Simulation summary

Experiment gives PrVO4 (I41/amd) a density of 4820 kg/m³. With r2SCAN, we obtain for PrVO4 (I41/amd) a density of 4.78 g/cm³ and an energy above competing phases of -257 meV/atom.
Measurements on TiGe (orthorhombic, Pmm2) find a density of 5.86 g/cm³. Calculations on TiGe (P2₁3, No. 198) with r2SCAN yield a density of 6.14 g/cm³, an energy above competing phases of 200 meV/atom, a cohesive energy of 4.74 eV/atom and a states at Fermi level of 0.91 per eV per atom.
Calculations on DyRuB₂ (Pnma, No. 62) with r2SCAN yield a density of 9.58 g/cm³, an energy above competing phases of -3 meV/atom and a states at Fermi level of 0.63 per eV per atom.
In the lab, Pd2B (orthorhombic, Pnnm) shows a density of 9.93 g/cm³ (theoretical density). With r2SCAN, we obtain for Pd₂B (P3̄m1, No. 164) a density of 9.68 g/cm³, a cohesive energy of 4.98 eV/atom and a states at Fermi level of 0.296 per eV per atom.
Calculations on Cu₁₈Ni₄Te₁₅ (P4mm, No. 99) with r2SCAN yield a density of 6.86 g/cm³, an energy above competing phases of 100 meV/atom, a cohesive energy of 3.33 eV/atom and a states at Fermi level of 0.47 per eV per atom.
Calculations on Rb3Zr2I7 (Amm2) with r2SCAN+rVV10 yield a density of 4.32 g/cm³, an energy above competing phases of 99 meV/atom and a cohesive energy of 3.33 eV/atom.
With r2SCAN, we obtain for YAg₃Sc₂S₆ (P31m, No. 157) a density of 4.45 g/cm³, an energy above competing phases of 10 meV/atom and a cohesive energy of 4.66 eV/atom.
With r2SCAN, we obtain for LaInN₂ (Pnma, No. 62) a density of 7.55 g/cm³, an energy above competing phases of 2 meV/atom and a cohesive energy of 4.79 eV/atom.
With r2SCAN+U, we obtain for Sr7CuTa4V4O24 (P1) a density of 6.68 g/cm³ and an energy above competing phases of 54 meV/atom.
Calculations on Sc₂CuAs (Cmcm, No. 63) with r2SCAN yield a density of 4.85 g/cm³, an energy above competing phases of 86 meV/atom, a cohesive energy of 4.55 eV/atom and a states at Fermi level of 0.74 per eV per atom.
Calculations on K₄Ba(CN₂)₂S (I4/mmm, No. 139) with r2SCAN yield a density of 2.88 g/cm³, an energy above competing phases of 125 meV/atom and a cohesive energy of 4.34 eV/atom.
With r2SCAN, we obtain for PdAu19Tl9PbAs4P16 (Pm) a density of 10.15 g/cm³, an energy above competing phases of 23 meV/atom, a cohesive energy of 3.30 eV/atom and a states at Fermi level of 0.30 per eV per atom.
Calculations on LaBiAl₂O₆ (R3, No. 146) with r2SCAN yield a density of 7.56 g/cm³, an energy above competing phases of 33 meV/atom and a cohesive energy of 5.97 eV/atom.
Calculations on Pd3Be16Zn5 (P-43m) with revTPSS yield a density of 5.67 g/cm³ and a states at Fermi level of 0.13 per eV per atom.
Calculations on Co18Ge17B (Imm2) with r2SCAN yield a density of 7.99 g/cm³, an energy above competing phases of 96 meV/atom, a cohesive energy of 4.37 eV/atom and a states at Fermi level of 0.31 per eV per atom.
Calculations on Ra₄TiO₆ (I4/mmm, No. 139) with r2SCAN yield a density of 8.35 g/cm³, an energy above competing phases of 48 meV/atom and a cohesive energy of 5.42 eV/atom.
In the lab, TiN (Fm-3m) shows a density of 5.43 g/cm³ (theoretical density) and a cohesive energy of 6.62 eV per atom (NaCl type). With r2SCAN, we obtain for TiN a density of 5.42 g/cm³, an energy above competing phases of -67 meV/atom, a cohesive energy of 6.68 eV/atom and a states at Fermi level of 0.41 per eV per atom.
Calculations on Han purple (BaCuSi₂O₆) (I4/mmm, No. 139) with r2SCAN+U yield a density of 4.22 g/cm³ and an energy above competing phases of 7 meV/atom.
With r2SCAN, we obtain for MgCu3 (R-3m) a density of 6.48 g/cm³, a cohesive energy of 3.41 eV/atom and a states at Fermi level of 0.321 per eV per atom.
Calculations on MnCo₆B₃ (P6₃mc, No. 186) with r2SCAN yield a density of 7.95 g/cm³, an energy above competing phases of 71 meV/atom, a cohesive energy of 5.17 eV/atom and a states at Fermi level of 0.51 per eV per atom.
With r2SCAN+rVV10, we obtain for TaVO₄ (P2₁2₁2, No. 18) a density of 7.54 g/cm³, an energy above competing phases of 39 meV/atom and a cohesive energy of 7.07 eV/atom.
With r2SCAN, we obtain for LuScPd (Pnma, No. 62) a density of 8.26 g/cm³, an energy above competing phases of -10 meV/atom, a cohesive energy of 4.82 eV/atom and a states at Fermi level of 1.03 per eV per atom.
Calculations on NaAg3O4 (Pm-3n) with HSE06 yield a density of 6.74 g/cm³ and an energy above competing phases of 142 meV/atom.
Calculations on Nb₁₂N₁₃ (C2/m, No. 12) with r2SCAN yield a density of 7.88 g/cm³, an energy above competing phases of -9 meV/atom, a cohesive energy of 6.90 eV/atom and a states at Fermi level of 0.19 per eV per atom.